formula	space group	method	result	observed
Cu3FeRh4O9	P-6m2	r²SCAN+U	energy gain of the lowest magnetic state found (collinear or noncollinear) over the trial's own order 25.0 meV per magnetic atom; frozen-geometry noncollinear (NCL) energy gain 25.1 meV per magnetic atom; relative spin angle θ for the closest neighbors that are not collinear 120 °; energy lowering from the most stable collinear to a non-collinear spin structure 21.5 meV per magnetic atom; energy lowering from the most stable planar or collinear to a non-coplanar spin structure 0.0 meV per magnetic atom; magnetization allowing for noncollinear spins 0.00 T	-
SrO	P63/mmc	DFT (r2SCAN)	crystal density 5.09 g/cm3; ΔE vs. competing phases 91 meV/atom; cohesive energy per atom 5.20 eV atom⁻¹	SrO (Fm-3m): density 5.04 g/cm³, cohesive energy 240 kcal/mol